Within PBEsol, HfIr3B4 in P63/m (crystal structure from r2SCAN) is found to have a ballistic conductance per unit area across the (0001) plane of 0.528 ×10¹⁵ S/m², a ballistic conductance per unit area across the (10-10) plane of 0.287 ×10¹⁵ S/m², a ballistic conductance per unit area across the (11-20) plane of 0.286 ×10¹⁵ S/m² and a ballistic conductance per unit area across the (10-11) plane of 0.488 ×10¹⁵ S/m².
LaRh3Si2 in Imma (r²SCAN geometry, c < a < b setting) was studied in PBEsol, where its ballistic conductance per unit area across the (111) plane equals 0.195 ×10¹⁵ S/m².